DFT results

chalcopyrite CuAlS2, (110) surface plane | the study of adsorption in HSE06 (starting from r2SCAN's structures) | E_ads(H) from HSE06 0.89 eV
MoGe (P213), (100) surface | the study of adsorption in HSE06 (starting from r2SCAN's structures) | E_ads(H) from HSE06 -0.362 eV
BaSc2Bi2O (P4/mmm), (100) surface, slab: large | the study of adsorption in HSE06 (starting from r2SCAN's structures) (remark: at this coverage) | E_ads(H) from HSE06 -0.46 eV
cubic TiVTc2 (#225), (110) surface plane | the study of adsorption in HSE06 (starting from r2SCAN's structures) | E_ads(H) from HSE06 -1.15 eV | OH adsorption energy (HSE06) -1.911 eV | HSE06 adsorption energy difference E_ads(H) − E_ads(OH) 0.76 eV
rock-salt BaS (Fm-3m), (100) surface | the study of adsorption in HSE06 (starting from r2SCAN+rVV10's structures) | E_ads(H) from HSE06 1.78 eV
L21 Cu2TiAl, (110) surface plane | the study of adsorption in HSE06 (starting from r2SCAN's structures) | E_ads(H) from HSE06 -0.84 eV
Ti2AlN MAX phase, (10-10) surface plane | the study of adsorption in HSE06 (starting from r2SCAN's structures) | E_ads(H) from HSE06 -0.87 eV
orthorhombic Hf2ZrGe2 (#65), (311) surface plane | the study of adsorption in HSE06 (starting from r2SCAN's structures) | E_ads(H) from HSE06 -1.36 eV | OH adsorption energy (HSE06) -2.476 eV | HSE06 adsorption energy difference E_ads(H) − E_ads(OH) 1.11 eV